Simulation summary

1. LaAu2In4 (Pnma): r²SCAN N(EF) with SOC 0.31 per eV per atom
2. Y6C4Te (Cmcm): r²SCAN band center ε_5p − EF of occupied Te states -3.95 eV
3. Ba2SrMg (P4/mmm): r²SCAN stiffness coefficient c11 22.0 GPa, stiffness coefficient c12 6.7 GPa, stiffness coefficient c13 8.9 GPa, stiffness coefficient c33 16.8 GPa, stiffness coefficient c44 10.5 GPa, stiffness coefficient c66 10.0 GPa
4. PbNi2GeO6 (R3): HSE06 calculated band gap Eg 1.60 eV
5. Zr6Rh5Ir (Immm): r²SCAN unscreened Drude plasma energy 4.58 eV, minimum unscreened plasma energy over polarizations 4.00 eV, lowest plasmon energy ħω_pl 11.53 eV, plasmonic quality factor −ε1/ε2 at 633 nm 0.29, fraction of incident sunlight absorbed by an opaque specimen 39 %, visible light transmittance of a 10 nm film 41 %
6. La3Ru4P4 (Immm): r²SCAN lanthanum 5d occupation number per atom 2.1, band center ε_5d − EF of occupied La states -2.79 eV, lanthanum 4f occupation number per atom 0.2, band center ε_4f − EF of occupied La states -1.73 eV, ruthenium 4d occupation number per atom 7.5, band center ε_4d − EF of occupied Ru states -2.36 eV
7. Am2Ta2O7 (Fd-3m): r²SCAN dNN(Ta–O) 2.01 angstrom, dNN(Am–O) 2.30 angstrom
8. Mg8In5Sn (I-4): r²SCAN Bader partial charge averaged over Mg sites 1.39 e, Bader partial charge averaged over In sites -1.84 e, Bader partial charge averaged over Sn sites -1.88 e
9. Cs2NaInH6 (Fm-3m): r²SCAN CBM effective mass 0.37 m_e
10. Co4RhPt (Cmcm): r²SCAN Co–Co nearest-neighbor distance 2.52 angstrom, dNN(Co–Rh) 2.54 angstrom, dNN(Co–Pt) 2.55 angstrom
11. 3R-niobium(IV) selenide: r2SCAN+rVV10 absorption cross section per unit volume of a small sphere in water from 400 to 700 nm 6.9 μm²/μm³, absorption cross section per unit volume of a small sphere in water from 700 to 1350 nm 2.9 μm²/μm³
12. SrAg6Al4 (P-6m2): r²SCAN interband contribution to ε2 at 0.5 eV 113, interband contribution to ε2 at 0.75 eV 66, interband contribution to ε2 at 1 eV 39, interband contribution to ε2 at 1.25 eV 26, interband contribution to ε2 at 1.5 eV 16, interband contribution to ε2 at 2 eV 12
13. Li4Nb3V3Sb2O16 (Cm): r2SCAN+U mean Bader atomic volume of lithium 3.4 Å³, mean Bader atomic volume of niobium 9.5 Å³, mean Bader atomic volume of vanadium 8.4 Å³, mean Bader atomic volume of antimony 17.1 Å³, mean Bader atomic volume of oxygen 14.5 Å³
14. La6CoRu (R-3): r²SCAN Bader partial charge averaged over La sites 0.63 e, Bader partial charge averaged over Co sites -1.77 e, Bader partial charge averaged over Ru sites -2.04 e
15. TiFe4Ni15 (P4/mmm): r²SCAN Ti atomic magnetic moment μ(Ti) -0.12 μB
16. Ca3Zn4Si2 (C2/m): r²SCAN shear elastic modulus 39.8 GPa, modulus of elasticity in tension 95.7 GPa, Poisson's ratio ν 0.20, ρ 3.85 g/cc, inverse volume compressibility 47.4 GPa, universal anisotropy index A^U 1.5